First-principles data

With DFT (PBEsol), we obtain for hexagonal NbSi2 a lattice constant a of 4.772 Å, a lattice constant c of 6.571 Å, a density of 5.731 g/cm³, a mean distance to the nearest neighbour of 2.572 Å and a shortest distance between two atoms of 2.557 Å. In the lab, it shows a = 4.785, c = 6.576 Å (CrSi2 type (C40), X-ray diffraction) and a density of 5.72 g/cm³ (C40, X-ray density).

Calculations on a (100)-oriented surface of TiO2(B) in #12 (11.8 Å film) with DFT (PBE) yield a surface energy of 0.69 J/m2. Experimentally, TiO2 (rutile, P42/mnm) has a mean surface energy of 2.2 J/m² (surface enthalpy).

Calculations on an atomically thin sheet of ordered Mo0.25W0.75Se2 with WC (remark: doubtful: it includes the strain energy of another functional's geometry) yield an energy of mixing from MoSe2 and WSe2 as such sheets of -0.928 meV/atom.

With PET-MAD-S 1.6+D3(BJ) (machine-learned potential), we obtain for InGaS2 in R3m an energy of formation of -0.77 eV/atom.

Calculations on the (010) surface of MgZn3O4 in Cm (8.1 Å film) with PBE+D3(BJ) yield an electron affinity of 4.19 eV.

With DFT (PBEsol), we obtain for alpha-WO3 in #129 a bulk modulus of 187 GPa. In experiments on WO3 (P21/c), the bulk modulus is 27 GPa.

With DFT (r2SCAN), we obtain for monoclinic Ga3Al3AsP5 in #8 (remark: doubtful: it includes the strain energy of another functional's geometry) an energy of formation of -0.61 eV/atom.

Calculations on the point defect Sb_Te in hexagonal TiSeTe in #187 (1 in 8) with rev-vdW-DF2 yield a substitution energy of 0.99 eV.